Zr segregant at the Ta-terminated Ir(111)/WC-type TaN(0001) coincidence interface, one solute atom per 1.02 nm², matched at 16:13 surface cells, rotated by 13.9°, TaN strained by 2.7% and 2.7%
functional: r2SCAN meta-GGA
remark: not checked against measurements; an idealized interface, with no sites tried inside the TaN; the host has moments that may be an artifact; the conductor would break within itself first
free-surface segregation energy of a solute from a substitutional site in bulk Ir to the Ir fracture surface (negative if bound): -0.65 eV